DFT results

We ran PBE on RhSbAs in P213 and found that its formation energy is -0.35 eV/atom. When ZnAuPdLi in I4/mmm is calculated with r2SCAN+rVV10, the formation energy is -0.49 eV/atom. When InNaTe2 in I4/mcm is calculated with HSEsol, the net magnetization is 0.00 μB per atom. When NaRa2CuO4 in I4/mmm is calculated with r2SCAN, the crystal density is 7.30 g/cm3, the E_compound − E_competing phases is -27 meV atom⁻¹ and the cohesive energy (E_coh) is 4.30 eV/atom. We ran a learned potential, which relaxed it where DFT didn't on Fe5O2H2F8 in Cm and found that its volume V from ML-potential-only geometry optimization is 10.94 Å^3/atom, its formation energy of the structure optimised solely with a machine-learnt potential is -2.103 eV/atom and its MLIP E_hull (MLIP-relaxed structure) is 32 meV atom⁻¹. We ran r2SCAN on Al2CoThSi in I4mm and found that its bulk modulus is 118 GPa. We ran r2SCAN0 on ordered Na0.5Li0.5BF4 in C2/m and found that its theoretical band-gap energy is 12.02 eV. We ran r2SCAN+rVV10 on Pb(OH)4 in Fdd2 and found that its crystal density is 5.99 g/cm3, its E_compound − E_competing phases is 38 meV atom⁻¹ and its cohesive energy (E_coh) is 3.67 eV/atom.